{"formula": "clean Mo(110)", "case": "band of the symmetric C-H stretch of CH3 bonded to N (one mode per cell) at the reacting site after the step SiMe3(NMe2) → SiMe3* + NMe2*, simulation cell of 1.1 nm²", "xc": "PBEsol", "remark": "the product may have lower forms", "mean length of the stretching bonds [Å]": 1.118}
{"formula": "α-cristobalite SiO2(101) with 4.9 single silanols per nm²", "case": "band of the symmetric N-C stretch of CH3 bonded to N (2 modes per cell) at the reacting site after the step O-H* + Mo(NMe2)4 → O-Mo(NMe2)3* + HNMe2, 1.6 nm² cell", "xc": "r²SCAN+rVV10", "remark": "such values missed their lab check in r2SCAN+rVV10; the product may have lower forms", "harmonic wavenumber (intensity-weighted mean) [cm-1]": 927, "harmonic wavenumber with D in place of H [cm-1]": 811}